Computed values

According to MS2, neutral $\mathrm{N_{i}}$ in Rh$_{2}$Ru (P$\bar{3}$m1, No. 164) (periodic cell with 27 atoms) has a density of electronic states g(E) within roughly 0.4 eV on either side of the Fermi level of 1.014 states/eV per atom.
At the PBEsol level, Al$_{2}$FeNiLa (P4/nmm, No. 129) shows a total magnetic moment per atom of 0.13 Bohr magnetons per atom.